1. 4H-SiC (P63mc), Mg on Si's site next to interstitial C, 4H polytype, charge +1, Cs symmetry, local vibrational mode: the 4th highest of 8, in a phonon gap: r²SCAN (remark: its lab check passed, but had no case like this) harmonic vibrational frequency 721 cm-1, harmonic LVM frequency (defect carbon as ¹³C instead of ¹²C) 720 cm-1, ω_harm (²⁶Mg substituted for ²⁴Mg at the defect Mg) 719 cm-1, wavenumber ν̃ in the harmonic approximation (C-13 rather than C-12 at a site 1.89 Å away from the defect's Mg) 708 cm-1
2. zinc-blende AlP (F-43m), Gd on Al's site: DD-RSH-CAM (remark: not converged with the cell's size; a charge may not be stable; 4f levels left out) ε(+2/+1) − Ev 0.24 eV, Ec − ε(+2/+1) 2.25 eV
3. the reaction MoH2(EtCp)2* → MoH2(EtCp)* + (EtCp)* on Mo(110) precovered with 9.1 H per nm², 1.75 nm² cell: harmonic transition-state theory on optB88-vdW//rev-vdW-DF2 (remark: the same calculation in rev-vdW-DF2 missed its lab check on clean surfaces' barriers; an adsorbate's ring lies on the surface, and has nearly left its metal; only an estimate, as no saddle converged; may be too fast, as any rise to the separated fragments isn't counted) lg(k_fwd/s⁻¹) at 200 °C 7.7, lg(k_fwd/s⁻¹) at 300 °C 8.6, lg(k_fwd/s⁻¹) at 400 °C 9.3
4. amorphous oxide of In and Zn in the atomic ratio 1:2, In atom (bonded to 4 O and 1 H; to 5 O without the defect; 1.86 Å from the defect) at an O vacancy holding two H (charge 0; as two H on metals; the missing O was bonded to 2 In and 1 Zn; nearest metals Zn at 1.8 Å, In at 1.9 Å, In at 2.4 Å, In at 3.1 Å and Zn at 3.6 Å): r²SCAN (remark: such values missed their lab check, which had only other elements; a learned potential made the glass) ¹¹⁵In quadrupolar coupling constant C_Q -97 MHz, quadrupolar asymmetry parameter ηQ 0.16
5. hafnium dioxide (HfO2) (No. 29), complex of a H interstitial and Y substituting for Hf, charge +1, spin 1/2, about C1 symmetry, nucleus: O with 3 Hf at 2.06 to 2.31 Å and 1 O at 2.36 Å, 2.36 Å from the atom with the most spin: PBEsol on HSE06 geometries (remark: the electron may be partly the host's own) ¹⁷O A_iso -24.4 MHz, ¹⁷O anisotropic hfi parameter (A∥ − a)/2 -45.6 MHz, CQ(¹⁷O) -4.19 MHz, ∫(ρ↑ − ρ↓) dV over the atom's Voronoi cell 0.295 electrons
6. amorphous oxide of Ga and Zn in the atomic ratio 1:1, Zn atom (neighbours O at 1.87, 1.96, 1.99 and 1.99 Å; nearest metal Zn at 2.84 Å), no defects, quench #6: LAK ΔSCF on r2SCAN geometries (remark: not checked against measurements; a learned potential made the glass) EB(Zn 2p) − ⟨EB(Zn 2p, defect-free film)⟩ 0.16 eV
7. atomic hydrogen adsorbed on rhodium (211) with carbon preadsorbed at 5.6 atoms/nm², 1.07 nm² of surface per periodic cell: RPBE//rev-vdW-DF2 (remark: the same calculation in rev-vdW-DF2 missed its lab check on clean surfaces; the layer rearranges into a lower form than its reference) ΔEf (vs. H2(g)) -0.39 eV, adsorption energy penalty vs. the clean surface (positive = weaker binding) 0.04 eV
8. Si(111), with one OH on each top Si atom, ordered monolayer of the aminosilane C12H29NSi (O-H* + R-SiMe2(NMe2) → O-SiMe2R* + HNMe2, R = octyl): optB88-vdW on rev-vdW-DF2 geometries (remark: not checked against measurements; a small difference, which magnifies errors; at one density or more, includes a rearrangement of the surface) reaction energy per additional molecule as coverage goes from 2.61 to 3.13 nm⁻² (negative if favourable) 0.7 eV
9. amorphous oxide of In and Ga in the atomic ratio 1:1, Ga atom (bonded to 5 O at 1.86 to 2.08 Å) (the lower in coupling of 2 such), no defects, quench #6: r2SCAN with semicore states (remark: such values missed their lab check; a learned potential made the glass) ⁷¹Ga quadrupolar coupling constant C_Q -12.9 MHz
10. wurtzite gallium mononitride, complex of Zn substituting for Ga and Cd substituting for Ga, charge 0, spin 1, about C1 symmetry, nucleus: Ga with 4 N at 1.93 to 1.95 Å, 4.8 Å from the atom with the most spin: HSE ⁶⁹Ga quadrupole coupling constant 14.4 MHz, electric field gradient asymmetry parameter 0.21, ∫(ρ↑ − ρ↓) dV over the atom's Voronoi cell -0.006 electrons, spin-up minus spin-down s occupation in the atom's PAW sphere -0.005 electrons, integrated p spin density inside the atomic PAW sphere -0.007 electrons, d-orbital spin population in the atom's PAW sphere 0.008 electrons
11. ordered GeSe0.75S0.25 (No. 2), P substituting for Se, chemically ordered alloy, 2i site, 3 Ge neighbors, mean bond length 2.56 Å: r2SCAN+rVV10 with HSE06 band edges + a hydrogenic model with r2SCAN's band mass (remark: this method missed its lab check) ε(0/-1) − Ev 0.04 eV, Ec − ε(0/-1) 1.41 eV
12. ligand redistribution MoO(CH3)2Cl2(g) + Al(CH3)3(g) → MoO(CH3)3Cl(g) + Al(CH3)2Cl(g): CCSD(T)//ωB97X-D3(BJ) (remark: not checked against measurements) ΔHr(T = 298 K) -60.8 kJ mol⁻¹
13. reaction SiF3-OTi(OH)3 + OH⁻ (aqueous Si–O cleavage, Ti silicate cluster model), 3 additional explicit water molecules, 1 M etchant, associative mechanism: ωB97M-V/C-PCM//B3LYP-D4 (remark: this method missed its lab check; in ωB97M-V/SMD it lies below a neighboring minimum, so is no barrier from that side; includes the metal's uptake of water; the metal may hold too few waters; forms with a further bridge, which can be much lower, were left out) TS3 free energy referenced to the free reactants (H transfer, 25 °C) -52.9 kJ mol⁻¹
14. amorphous oxide of Ga and Zn in the atomic ratio 1:2, O atom (bonded to 1 Ga and 2 Zn; to 1 Ga and 3 Zn without the defect; 1.58 Å from the defect) at an O vacancy holding two H (charge +2; as one H on metal and a hydroxyl; the missing O was bonded to 1 Ga and 3 Zn; nearest metals Zn at 1.7 Å, Zn at 2.0 Å, Zn at 2.9 Å, Ga at 3.0 Å and Zn at 3.1 Å): r²SCAN (remark: such values missed their lab check; a learned potential made the glass; includes a lasting rearrangement of the glass) ¹⁷O quadrupole coupling constant (C_Q) -3.00 MHz, quadrupolar asymmetry parameter ηQ 0.64
15. an N vacancy near the interface of Si3N4 on GaN(1-100), 6.3 Å into the GaN from interface 2, at a site bonded to 4 Ga: HSE (remark: one site in one model; this method missed its lab check) Franck–Condon (vertical) charge transition level, +1 → 0, above the GaN valence band edge 3.70 eV, lattice relaxation energy following the vertical +1 → 0 transition 0.68 eV, Franck–Condon (vertical) charge transition level, 0 → +1, above the GaN valence band edge 2.21 eV, lattice relaxation energy following the vertical 0 → +1 transition 0.81 eV, mass-weighted atomic displacement on charge capture or emission, ΔQ (+1/0) 3.2 amu^½ Å
16. otherwise bare In0.5Ga0.5As(110), reaction H* + H* → H2(g) (recombinative desorption) at two bonded surface atoms (Ga-H and As-H), cell cross-section 1.46 nm² parallel to the surface: rev-vdW-DF2//r2SCAN+rVV10 (remark: r2SCAN+rVV10 missed its lab check on barriers; a higher saddle may lie on the way; one random arrangement of the alloy) Ea 1.21 eV, reverse reaction barrier relative to the adsorbed product state 1.35 eV
17. bixbyite indium sesquioxide (No. 206), Cd substituting for In, charge 0, spin 1/2, on the In site with 6 O at a mean 2.19 Å, about C2 symmetry, nucleus: In with 6 O at 2.13 to 2.24 Å, 2.24 Å from the atom with the most spin, mean of 2 alike: HSE (remark: the isotropic part lacks core polarization) ¹¹⁵In hyperfine A-tensor eigenvalue with the smallest absolute value -72.0 MHz, ¹¹⁵In A-tensor principal component (middle in magnitude) -73.1 MHz, largest-magnitude principal value of the ¹¹⁵In hyperfine tensor -73.4 MHz
18. indium gallium zinc oxide (InGaZnO4) (No. 10), complex of N substituting for O and N substituting for O, Ga and Zn ordered in rows, charge +2, spin 1, on the O site with 2 Ga and 2 Zn at a mean 1.99 Å and the O site with 3 In and 1 Zn at a mean 2.12 Å, roughly C1 symmetry: PBEsol on HSE06 geometries (remark: such values missed their lab check; the ground state is unsure; not corrected for spin contamination) ZFS parameter D (spin-spin only) 16622 MHz, magnitude of the transverse zero-field splitting from dipolar spin-spin coupling alone 192 MHz
19. isolated Zr atom on substrate-free 1H-MoSe2 single layer with two side-by-side through-thickness Se divacancies: RPBE on r2SCAN+rVV10 geometries (remark: not checked against measurements; leaving the opening costs more; at its deepest site the atom has taken the place of one Mo, which it pushed off) activation energy for penetration of the sheet from its lowest-energy site 0.84 eV
20. titanium(IV) oxide (TiO2) (No. 136), brittle cleavage parallel to the (001) crystallographic plane, rutile phase, mixed Ti/O termination on both faces, cut through a 1.48 Å interlayer gap: r2SCAN+rVV10 on r2SCAN geometries (remark: not checked against measurements) rigid W_sep (both faces together, unrelaxed) 5.90 J m⁻², ideal cleavage strength (rigid separation, estimated at the opening where the r2SCAN stress peaks) 41.8 GPa
21. In-Ga-Zn oxide (amorphous, 1:1:2 metal atomic ratio), O atom (bonded to 2 Ga and 1 Zn; to 1 Ga and 2 Zn without the defect; 2.66 Å from the defect) at an O vacancy with one H 4.3 Å away (charge -1; as H on metal; the missing O was bonded to 2 In and 2 Zn; the metals nearest to the vacant site are In at 1.7 Å, Zn at 1.9 Å, Zn at 2.0 Å, Zn at 2.6 Å and Zn at 3.3 Å): HSE06 on r2SCAN geometries (remark: such values missed their lab check; a learned potential made the glass; it may ionize in a larger cell; metals trap two of the electrons, and in HSE06 such forms are almost never as stable as charge +1; includes a lasting rearrangement of the glass; the sign means little, as η is near 1) ¹⁷O quadrupole coupling constant (C_Q) 4.55 MHz
22. gaseous Fe(CO)(NO)2, name: carbonyldinitrosyliron: B2GP-PLYP-D3(BJ)//ωB97X-D3(BJ) (remark: not checked against measurements) VEA 0.96 eV
23. pristine hexagonal La2O3(0001), surface O atom (bonded to 3 La, and to Si of the adsorbate; 0.5 Å above the adsorbate-free surface's top heavy atom) beside reacted SiHMe3 (split into C3H9Si (on O) and H (on La)), at a coverage of 0.83/nm²: r2SCAN ΔSCF on r2SCAN+rVV10 geometries (remark: its lab check passed, but had no case like this; the substrate's O line converged slowly; other products may be lower) initial-state contribution to the substrate-referenced oxygen 1s binding-energy shift 1.14 eV
24. interfacial Si at coincident Cu(111)/Ti(0001), solute substituted into the most open Cu site, one per 0.66 nm², 4:3 surface cells matched, rotation angle 30°, Ti strains -0.6% and -0.6%: r²SCAN (remark: not checked against measurements; an idealized interface, with no sites tried inside the Ti) segregation energy relative to a substitutional site in bulk Cu (negative = favorable segregation) -0.23 eV
25. nitrided SiO2/4H-SiC (polar faces), interstitial H (charge -1; 0.7 Å into the amorphous SiO2 from the interface at the Si face (0001) of 4H-SiC; nearest its centre are H at 0.0 Å, Si at 1.5 Å and H at 2.0 Å) in a stack: PBEsol on HSE06 geometries (remark: atoms' shifts narrowly missed their lab check; one small model of the interface) initial-state contribution to the defect-induced Si 2p binding-energy shift of an atom 1.5 Å from the defect's center -0.82 eV, mean initial-state C 1s core-level shift (CLS) in binding energy due to the defect for 2 atoms at 2.7 Å from its centre -0.63 eV, initial-state contribution to the defect-induced C 1s binding-energy shift ΔEB of an individual atom 2.8 Å from the defect center (algebraically lower of 2 distinct shifts at that distance) -1.26 eV, defect-induced ΔEB(C 1s) (initial state, one atom 2.8 Å from the defect center, higher of 2 distinct values there) 0.35 eV, initial-state contribution to the defect-induced O 1s binding-energy shift of an atom 3.0 Å from the defect's center -0.32 eV, initial-state contribution to the defect-induced O 1s binding-energy shift of an atom 3.1 Å from the defect's center -0.41 eV
26. thermal ALD of Ni on Ni(111) cycling Ni(Me-amd)2 (step 1), O2 (step 2) and NH3 (step 3), doses: 10 Pa for 2 s then 100 Pa for 10 s then 100 Pa for 10 s, with 5 s purges, Me-amd: N,N'-dimethylacetamidinate: a mean-field microkinetic model on optB88-vdW//rev-vdW-DF2 (worse than guessing on published processes) (remark: this model missed its lab check; the model has no sink for the precursor's carbon, so any that stays limits growth; saturation is unsure, as dense layers rebuild the surface; self-limited growth) net areal density of Ni atoms added per cycle at 200 °C 2.1 atoms/nm², net areal density of Ni atoms added per cycle at 300 °C 2.7 atoms/nm², net areal density of Ni atoms added per cycle at 400 °C 3.6 atoms/nm²
27. OH on clean amorphous Al2O3, molecular adsorbate, areal density 0.90 nm⁻²: rev-vdW-DF2//r2SCAN+rVV10 (remark: not checked against measurements; one small patch, and a learned potential made the glass; a bond of the surface opens) E_slab+ads − E_slab − E_ads,free -2.33 eV
28. the aqueous cleavage of the Si-O bond of Si(OPO(OH)2)(OSiH3)2-OSiH3 (a cluster model of SiO2) by water (helped by H3PO4), 3 further explicit waters, etchant at 1 mol/L, associative path: ωB97M-V/SMD//B3LYP-D4 (remark: this method missed its lab check) Gibbs energy ΔG of the post-reactive complex relative to the reactants at infinite separation (25 °C) 10.6 kJ mol⁻¹
29. wurtzite aluminium nitride (No. 186), complex of Zr substituting for Al and Zr substituting for Al, charge +1, spin 1/2, about Cs symmetry, nucleus: Al with 4 N at 1.88 to 1.89 Å, 3.19 Å from the atom with the most spin, mean of 2 alike: r2SCAN on HSE06 geometries e²qQ/h of ²⁷Al 2.42 MHz, ∫(ρ↑ − ρ↓) dV over the atom's Voronoi cell 0.004 electrons
30. amorphous In-Ga-Zn oxide (In:Ga:Zn = 1:1:4), Zn atom (bonded to 5 O; to 4 O without the defect; 2.53 Å from the defect) at interstitial H (charge -1; as H on metal; nearest metals Zn at 1.9 Å, In at 1.9 Å, Zn at 2.2 Å, Zn at 2.5 Å and Zn at 3.2 Å): r²SCAN (remark: not checked against measurements; a learned potential made the glass; usually not the lowest form at this charge; includes a lasting rearrangement of the glass; without the cell's charged background, about 0.2 eV higher per unit of positive charge; with the core hole its sign may differ) ΔEB(Zn 1s, initial state) with respect to the pristine-film Zn average -0.13 eV, initial-state Zn 1s core-level binding energy shift relative to the same atom in the defect-free structure -0.20 eV
31. reaction Ru(chd)(CO)3* → Ru(cyclo[CH2CHCHCHCHCH])(CO)3* + H* on Al-terminated RuAl(100) precovered with 14.9 Al per nm², 1.61 nm² cell, chd: 1,3-cyclohexadiene: optB88-vdW//rev-vdW-DF2 (remark: the same calculation in rev-vdW-DF2 missed its lab check on clean surfaces' barriers; the layer is metastable) apparent activation energy relative to the gas-phase reactant 0.40 eV
32. aqueous cleavage of the Ti-N bond of Ti(NH2)3-NHTi(NH2)3 (a cluster model of a nitrogen-rich nitride of Ti) by HO2⁻ (keeping its O-O bond), 3 added explicit waters, c(etchant) = 1 mol/L, via initial addition of the new group to the metal: ωB97M-V/SMD//B3LYP-D4 (remark: this method missed its lab check; the metal has fewer neighbors than in many solids, so may react far more easily than its film; the metal may hold too few waters; ωB97M-V's barriers on metals are below measured ones; forms with a further bridge, which can be much lower, were left out) gas-phase electronic energy component of the Gibbs free energy of activation at 25 °C -0.7 kJ mol⁻¹, continuum solvation contribution to ΔG‡ at 25 °C 52.0 kJ mol⁻¹, vibrational zero-point term in the activation Gibbs energy at T = 25 °C -4.3 kJ mol⁻¹, thermal enthalpy contribution to the Gibbs free energy of activation at 25 °C -1.8 kJ mol⁻¹, −TΔ‡S (25 °C) 0.8 kJ mol⁻¹